Calculated properties

Within r²SCAN, Mn4Fe2Ga3 [C2/m, monoclinic] is found to have a volumetric mass density of 7.62 g/cm³, a ΔE vs. competing phases of 41 meV/atom, a cohesive energy of 3.56 eV per atom and an electronic DOS g(EF) of 0.46 per eV per atom.

Within r²SCAN, YCoNi [Imma, orthorhombic] is found to have an enthalpy of formation of -0.2 eV per atom.

NbV2O6 [P1] was studied in r2SCAN+DMFT at 600 K, where its magnetic-ion character at the poorer band edge in DMFT, set to 0 if gapless or if a wide band determines the gap equals 45 %.

Within r2SCAN+rVV10, Ta3S2 [I4/mmm] is found to have a volumetric mass density of 11.64 g/cm³, a ΔE vs. competing phases of 140 meV/atom, a cohesive energy of 6.98 eV per atom and an electronic DOS g(EF) of 0.36 per eV per atom.

BeZnSi2P4 [I-4, tetragonal] was studied in r2SCAN+rVV10, where its total magnetic moment per atom equals 0.0 μ_B/atom.

Within r²SCAN, Ti2CS [P63/mmc] is found to have an enthalpy of formation of -1.4 eV per atom.

Mn2GaSi [I4mm] was studied in r²SCAN, where its volumetric mass density equals 6.42 g/cm³, its ΔE vs. competing phases equals 182 meV/atom, its cohesive energy equals 3.61 eV per atom and its electronic DOS g(EF) equals 0.35 per eV per atom.

Within r²SCAN, Ca3Zn [Cmcm, orthorhombic] (remark: the magnetic order is undecided) is found to have a largest site-resolved magnetic moment of 0.10 Bohr magnetons, a volume magnetization μ0M of 0.02 T and a magnitude of the spin polarisation P at the Fermi energy of 2 %.

K2LiAlH6 [R-3m, rhombohedral] was studied in the RPA on a reaction (on r2SCAN's orbitals), where its energy required to liberate one H2 molecule at the RPA level equals 1.03 eV per molecule.

the (010) CuGeAsSe surface [Pca2_1, orthorhombic] was studied in r²SCAN, where its ionization potential equals 4.7 eV.

HfCrSi [Pnma, orthorhombic] was studied in r²SCAN, where its cell volume per atom equals 16 Å3/atom.

Within r2SCAN+rVV10, the (01-15) surface of Ba3Bi2O8 [R-3m] is found to have a γ_surf of 0.7 J m⁻².

Within r²SCAN, MnFeCo2 [P4/mmm, tetragonal] is found to have a cell volume per atom of 11 Å3/atom.

Within r2SCAN with spin-orbit coupling in second variation, Fe3SnGe2 [P6/mmm] is found to have an orbital magnetic moment of the most magnetic atom (r2SCAN) of 0.048 Bohr magnetons.

Bi2SeS2 [Pnma, orthorhombic] was studied in rev-vdW-DF2, from the elastic constants, where its polycrystalline longitudinal sound velocity equals 2.73 km s⁻¹, its shear-wave speed in the polycrystal equals 1.56 km s⁻¹ and its θD from the elastic constants Cij equals 168 K.

Within r²SCAN, Fe2Co [I4/mmm, tetragonal] is found to have a largest site-resolved magnetic moment of 2.94 Bohr magnetons, a volume magnetization μ0M of 2.51 T, a magnitude of the spin polarisation P at the Fermi energy of 14 % and a ferromagnetic stabilization energy relative to the lowest competing magnetic order of 279.2 meV per magnetic atom. As measured, Fe2Co (phase not stated) has a saturation magnetisation of 2.43 T (298 K, saturation induction, approximate composition).